crystal & system & functional & remark & result \\
\hline
amorphous Si$_3$N$_4$ with NH$_2$ and NH surface densities of 4.3 and 4.3 nm⁻², respectively & surface N atom (bonded to 4 Si; 4.0 Å below the adsorbate-free surface's top heavy atom) beside reacted NF3 (split into N2 (with N from the slab, with no bond to the surface), 2 × F (on Si) and HF (with H from the slab, with no bond to the surface)), adsorption density 0.86 nm⁻² & PBEsol ΔSCF on r2SCAN+rVV10 geometries & its lab check passed, but had no case like this; one small patch, and a learned potential made the glass; the surface is metastable, as it has a lower form; other products may be lower & core-level N 1s binding energy (from the vacuum level of the adsorbate-free surface, calibrated to one measured line) 401.95 eV; core-level N 1s binding-energy shift (relative to the substrate's own line) 0.78 eV \\
α-cristobalite SiO$_2$(101) surface with 4.9 single silanol groups per nm² & N atom (in C10H24N3W; bonded to 2 C and W) of the adsorbed product of the step O-H* + W(NtBu)2(NMe2)2 → O-W(NtBu)2(NMe2)* + HNMe2, adsorption density 0.61 nm⁻² & r2SCAN ΔSCF on r2SCAN+rVV10 geometries & its lab check passed, but had no case like this; the product may have lower forms & core-level N 1s binding energy (from the vacuum level of the adsorbate-free surface, calibrated to one measured line) 404.09 eV \\